crystal	space group	case	functional	VBM depth below vacuum [eV]
NaPb3SnV3O12	P-3	(0001) surface	r2SCAN	6.25
triclinic La5Al3Ti3O18	P-1	(011) surface	r2SCAN	6.39
monoclinic Sr2PaN3	C2/m	(10-1) surface	r2SCAN+rVV10	2.86
tetragonal strontium chromate	I4_1/a	(213) surface, spin-unpolarized	r2SCAN	7.47
rhombohedral MgAl2Se4	R-3m	(0001) surface	r2SCAN+rVV10	5.19
orthorhombic LiAlTeSe	Pna2_1	(010) surface	r2SCAN+rVV10	6.01
tetragonal Cd4Te3S	I-42m	(102) surface	r2SCAN+rVV10	5.65
tetragonal lanthanum oxybromide	P4/nmm	(001) surface	r2SCAN+rVV10	7.40
trigonal magnesium bismuthate	P-31m	(0001) surface	r2SCAN	8.91
chalcopyrite InAlAs2	I-42d	(110) surface	r2SCAN	5.40
elpasolite Cs2KAlF6	Fm-3m	(111) surface	r2SCAN	5.83
tetragonal barium manganese arsenide	I4/mmm	(001) surface	r2SCAN+rVV10	1.50
cubic B4AsP3	P-43m	(310) surface	r2SCAN+rVV10	5.70
trigonal RbGd2CuO4	P-3m1	(0001) surface	r2SCAN+U+rVV10	0.85
monoclinic Ba3Cd4O7	C2/m	(102) surface	r2SCAN	4.30
double perovskite LiLa2TaO6	-	(011) surface	r2SCAN	5.42
Bi2Si2O7	C2/m	(010) surface	r2SCAN	5.73
CdGaAlSe4	I-4	(100) surface	r2SCAN+rVV10	6.17
Li2TiN2	I41/acd	(112) surface	r2SCAN	3.48
K2ZnS2	Ibam	(010) surface	r2SCAN	3.88
Hf2NiRuSb2	I-42d	(110) surface, no spin	r2SCAN	4.10
orthorhombic BaBiO2Cl	Cmcm	(010) surface	r2SCAN	6.04
orthorhombic LaY(BO3)2	Pmn2_1	(120) surface	r2SCAN	5.55
monoclinic vanadium dioxyfluoride	Cc	(010) surface	r2SCAN+rVV10	8.70